Calculated properties

1. TiPdGe in P31m: PBEsol average DOS within approximately ±0.4 eV of the Fermi level 0.637 states/eV per atom
2. Pd7SnGe2 in Fmmm, Ag_Pd center (11-fold site), site fraction 1/21: PBEsol average DOS within approximately ±0.4 eV of the Fermi level 0.341 states/eV per atom
3. Ba4In4As3P in Pm: HSE06 average DOS within approximately ±0.4 eV of the Fermi level 0.139 states/eV per atom
4. Hf5In in P4/mmm, neutral He_i center, 24-atom supercell: r2SCAN average DOS within approximately ±0.4 eV of the Fermi level 0.917 states/eV per atom
5. Ni2Cu7 in P-31m, neutral Ni-on-Cu antisite (next to 6 Cu and 6 Ni), 27-atom cell: PBEsol average DOS within approximately ±0.4 eV of the Fermi level 0.624 states/eV per atom
6. Y6PtIn2 in P-62m, neutral V_In center, 27-atom supercell: HISS average DOS within approximately ±0.4 eV of the Fermi level 0.987 states/eV per atom
7. V15Rh in Pm-3m, Ti_V center (site 4 of 4), site fraction 1/30: r2SCAN+SOC average DOS within approximately ±0.4 eV of the Fermi level 1.390 states/eV per atom
8. Ni4Si in I4/m, Zn_Ni center, x_Zn = 25%: HSE06 average DOS within approximately ±0.4 eV of the Fermi level 0.290 states/eV per atom
9. TiAl3 in R-3m, neutral Al_Ti center, 36-atom supercell: r2SCAN average DOS within approximately ±0.4 eV of the Fermi level 0.458 states/eV per atom
10. Ta5W3 in R32: HSE06 average DOS within approximately ±0.4 eV of the Fermi level 0.704 states/eV per atom
11. ZrTa2 in Fd-3m, neutral H interstitial, 24-atom cell: HSE06 average DOS within approximately ±0.4 eV of the Fermi level 1.481 states/eV per atom
12. ZrTiIr2Co2Zn2 in P-4m2, neutral V_Zn center (site 2 of 2), 32-atom supercell: r2SCAN average DOS within approximately ±0.4 eV of the Fermi level 0.392 states/eV per atom
13. AuCu2GaS4 in I-42m, P_S center, site fraction 1/16: HSEsol average DOS within approximately ±0.4 eV of the Fermi level 0.434 states/eV per atom
14. HfVMn4 in F-43m, neutral Hf vacancy, 24-atom cell: LDA average DOS within approximately ±0.4 eV of the Fermi level 1.504 states/eV per atom, spin polarization near the Fermi level 14.14 %, net μ_spin per cell 7.868 μ_B, largest atomic spin magnetic moment 1.104 μ_B
15. AlB2-type MgB2, F_B center, site fraction 1/48: r2SCAN+SOC average DOS within approximately ±0.4 eV of the Fermi level 0.169 states/eV per atom
16. NbRu2Al in Fm-3m, Mo_Al center, site fraction 1/8: WC average DOS within approximately ±0.4 eV of the Fermi level 0.340 states/eV per atom
17. LaTa2Ir2 in I4/mmm: r2SCAN+SOC average DOS within approximately ±0.4 eV of the Fermi level 0.590 states/eV per atom
18. A15 Mo3Si in Pm-3n, Mn_Si center, site fraction 1/8: HLE17 average DOS within approximately ±0.4 eV of the Fermi level 0.532 states/eV per atom, spin polarization near the Fermi level -1.51 %, net μ_spin per cell 4.121 μ_B, largest atomic spin magnetic moment 3.751 μ_B
19. RuCo3CuAl3 in P4mm, neutral Ru-on-Al antisite (next to 8 Al, 4 Co, 1 Cu and 1 Ru), 32-atom cell: r2SCAN average DOS within approximately ±0.4 eV of the Fermi level 0.559 states/eV per atom, spin polarization near the Fermi level -44.43 %, net μ_spin per cell 19.81 μ_B, largest atomic spin magnetic moment 1.978 μ_B
20. Co6CuPd in Pmm2: HLE17 average DOS within approximately ±0.4 eV of the Fermi level 0.816 states/eV per atom, spin polarization near the Fermi level -74.88 %, largest atomic spin magnetic moment 1.752 μ_B
21. MgIrRhAl in F-43m: LDA average DOS within approximately ±0.4 eV of the Fermi level 0.326 states/eV per atom
22. NbRh4Al5 in P4/mmm: r2SCAN average DOS within approximately ±0.4 eV of the Fermi level 0.326 states/eV per atom
23. MgSc2In in Pmmm, neutral V_In center, 32-atom supercell: PBEsol average DOS within approximately ±0.4 eV of the Fermi level 1.013 states/eV per atom
24. CoPt2 in I4/mmm: PBEsol average DOS within approximately ±0.4 eV of the Fermi level 1.064 states/eV per atom, spin polarization near the Fermi level -38.10 %, largest atomic spin magnetic moment 2.017 μ_B
25. Ba2MgSbO6 in Fm-3m, P_Sb center, site fraction 1/4: HSE06 (remark: doubtful: the average over energy may be far from the value at the Fermi level itself, and can even change the other way) average DOS within approximately ±0.4 eV of the Fermi level 0.471 states/eV per atom
26. Ti2W2AlC3 in P-6m2, Cd_Al center (next to 6 Al and 6 W), x_Cd = 12.5%: r2SCAN (remark: doubtful: the cells may differ in a second way, such as a distortion that only some of them made, so their differences needn't come from the stated change) average DOS within approximately ±0.4 eV of the Fermi level 0.440 states/eV per atom
27. Pt3Cu2 in P-3m1: r2SCAN+SOC average DOS within approximately ±0.4 eV of the Fermi level 0.737 states/eV per atom
28. HfRhGe in P31m, neutral Ge_Hf center, 27-atom supercell: r2SCAN average DOS within approximately ±0.4 eV of the Fermi level 0.482 states/eV per atom
29. Co2AgAl4 in R-3m, neutral Ag_Co center, 28-atom supercell: PBEsol average DOS within approximately ±0.4 eV of the Fermi level 0.588 states/eV per atom, spin polarization near the Fermi level -7.86 %, net μ_spin per cell 1.797 μ_B, largest atomic spin magnetic moment 0.526 μ_B
30. Ti2Sn in P63/mmc, Pd_Sn center, site fraction 1/12: PBEsol average DOS within approximately ±0.4 eV of the Fermi level 1.018 states/eV per atom
31. Nb3V8Mo in P3m1: HSE12s average DOS within approximately ±0.4 eV of the Fermi level 0.601 states/eV per atom
32. ZrIr5P in P4/mmm, Hf_Zr center, site fraction 1/4: PBEsol+SOC average DOS within approximately ±0.4 eV of the Fermi level 0.611 states/eV per atom